Calculated properties

CsGaO2 (I-42d) by r²SCAN, of the electrons alone, at long wavelengths => refractive index 1.825, birefringence 0.018
Ti2Nb7S (Amm2) by r2SCAN => root-mean-square Fermi velocity 3.73 10⁵ m/s, ratio of the highest to the lowest plasma frequency 2.64
Ca2CuSi3 (Imm2) by r2SCAN => volume 19.7 Å³ per atom
Hf3Zr3TcSb2 (P-62m) by PBEsol => magnetic moment 0.00 μB per atom